Calculated properties

When calcite LuBO3 in R-3c is calculated with PBEsol, quasi-harmonic to first order, the αc (300 K, PBEsol) is 12.6 ×10⁻⁶ K⁻¹. In the lab, it shows a linear thermal expansion coefficient of 13 10⁻⁶/K (calcite, along c).